{"formula": "Mg- and Ta-codoped o-HfO2 (Pca2₁), Mg at 3.12% and Ta at 6.25% of the cation sublattice", "case": "zero stress, single Hf29Ta2MgO64 SQS, single domain, axis 1 ∥ long axis, axis 3 ∥ P (fluorite reference)", "xc": "HSE06 hybrid DFT", "remark": "not checked against measurements", "piezoelectric coefficient d33 [pm/V]": -1.7, "piezoelectric coefficient d31 [pm/V]": -4.8, "piezoelectric coefficient d32 [pm/V]": -1.4, "piezoelectric coefficient d15 [pm/V]": -4.0, "piezoelectric coefficient d24 [pm/V]": 5.5, "d33,f (clamped film, along c) [pm/V]": -3.27}